With hybrid DFT (HSE06), we obtain for monoclinic Mg2Ta2O7 [P2_1/c, monoclinic] a calculated E_g of 6.02 eV.

With DFT (r2SCAN), we obtain for orthorhombic La2SiO4Se [Pbcm, orthorhombic] a calculated E_g of 2.89 eV.

Calculations on margarosanite (Ca2PbSi3O9) with hybrid DFT (HSE06) yield a calculated E_g of 5.78 eV.

With r2SCAN+U, we obtain for monoclinic BaCaFeF7 [P2_1/c, monoclinic] a calculated E_g of 3.90 eV.

With DFT (r2SCAN), we obtain for tetragonal Ba2S3 [I4_1md, tetragonal] a calculated E_g of 1.87 eV.

Calculations on tetragonal ordered BeTe0.6Se0.4 [I-4m2, tetragonal] with hybrid DFT (HSE06) yield a calculated E_g of 2.63 eV.

Calculations on Te [P3121] with DFT (r2SCAN) yield a calculated E_g of 0.54 eV. As measured, Te (P3121) has a band gap of 0.33 eV (298 K).

With r2SCANh, we obtain for cubic ordered MgTe0.0625S0.9375 [I-43m, cubic] a calculated E_g of 4.01 eV.

With hybrid DFT (HSE06), we obtain for NaCuSe2 [Pnnm] a calculated E_g of 0.92 eV.

Calculations on tetragonal Ni5Be4Zn [P4/mmm, tetragonal] with DFT (r2SCAN) yield a calculated E_g of 0.00 eV.

With an optimally tuned hybrid with spin-orbit coupling, we obtain for Cd2Zn2TeSe3 [C2] a calculated E_g of 2.07 eV.

Calculations on In2TeS2 [Cc] with hybrid DFT (HSE06) yield a calculated E_g of 1.94 eV.

Calculations on orthorhombic MgCd2Te2S [Cmc2_1, orthorhombic] with hybrid DFT (HSE06) yield a calculated E_g of 2.31 eV.

Calculations on rhombohedral Ba4SnS5 [R-3m, rhombohedral] with DD-r2SCANH with spin-orbit coupling yield a calculated E_g of 2.47 eV.

With hybrid DFT (HSE06), we obtain for Ca12ZrTi11(BO3)24 [P-1] a calculated E_g of 4.91 eV.

Calculations on rhombohedral YAg3Te3 [R-3, rhombohedral] with TASK yield a calculated E_g of 2.01 eV.

Calculations on Li6Nb2O7 [P-1] with hybrid DFT (HSE06) yield a calculated E_g of 1.32 eV.

Calculations on monoclinic potassium diuranate [P2_1/c, monoclinic] with hybrid DFT (HSE06) yield a calculated E_g of 3.61 eV.

Calculations on BaMg2N2 [P-3m1] with hybrid DFT (HSE06) yield a calculated E_g of 1.94 eV.

With r2SCAN+rVV10, we obtain for monoclinic CuGe2P3 [Cc, monoclinic] a calculated E_g of 0.19 eV. In experiments on CuGe2P3 (phase not stated), the band gap is 0.9 eV (298 K).

With hybrid DFT (HSE06), we obtain for rhombohedral NiSi16N31 [R3, rhombohedral] a calculated E_g of 2.36 eV.

Calculations on orthorhombic B4PF9 [Pnma, orthorhombic] with hybrid DFT (HSE06) yield a calculated E_g of 7.27 eV.

With DFT (r2SCAN), we obtain for monoclinic SrRhSi2 [P2_1/m, monoclinic] a calculated E_g of 0.00 eV.

With hybrid DFT (HSE06), we obtain for monoclinic Ca3Mg9Al8Si12O48 [C2, monoclinic] a calculated E_g of 7.08 eV.